Calculated properties

r2SCAN+rVV10 predicts that layered hexagonal AlN alloyed with Ca and Ti (8.33% and 8.33% of the cation sublattice, respectively), flat layers imposed (on a wurtzite-phase (0001) template at +1% epitaxial strain, single quasirandom Al40Ca4Ti4N48 supercell) (remark: not checked against measurements) has an energy relative to the wz film of 296.9 meV per formula unit.

r2SCAN predicts that layered hexagonal GaN alloyed with Mg and Si (16.7% and 16.7% of the cation sublattice, respectively), flat layers imposed (on a wurtzite-phase (0001) template at +2% epitaxial strain, single quasirandom Ga32Mg8Si8N48 supercell) (remark: not checked against measurements) has an energy relative to the wz film of 434.2 meV per formula unit.

r2SCAN gives layered hexagonal GaN alloyed with In (16.7% of the cation sublattice), flat layers imposed (on a wurtzite-phase (0001) template at +1% epitaxial strain, single quasirandom Ga40In8N48 supercell) (remark: not checked against measurements) an energy relative to the wz film of 498.4 meV per formula unit.

HSE06 on r2SCAN+rVV10 geometries predicts that layered hexagonal (held flat) AlN with Zn on 16.7% of the cation sites and Ti on 16.7% of the cation sites (clamped to the wurtzite phase's (0001) plane at +2% biaxial strain, one quasi-random Al32Zn8Ti8N48 cell) (remark: not checked against measurements) has an energy relative to the wz film of 204.6 meV per formula unit.

HSE06 on r2SCAN+rVV10 geometries predicts that layered hexagonal ZnO alloyed with Be (25% of the cation sublattice), flat layers imposed (on a wurtzite-phase (0001) template at -3% epitaxial strain, single quasirandom Zn36Be12O48 supercell) (remark: not checked against measurements) has an energy relative to the wz film of 261.2 meV per formula unit.

r2SCAN+rVV10 gives layered hexagonal (held flat) AlN with Zn on 8.33% of the cation sites and Zr on 8.33% of the cation sites (clamped to the wurtzite phase's (0001) plane at -1% biaxial strain, one quasi-random Al40Zn4Zr4N48 cell) (remark: not checked against measurements) an energy relative to the wz film of 427.9 meV per formula unit.

PBEsol gives layered hexagonal GaN alloyed with Ca and Zr (16.7% and 16.7% of the cation sublattice, respectively), flat layers imposed (on a wurtzite-phase (0001) template at +2% epitaxial strain, single quasirandom Ga32Ca8Zr8N48 supercell) (remark: not checked against measurements) an energy relative to the wz film of 224.4 meV per formula unit.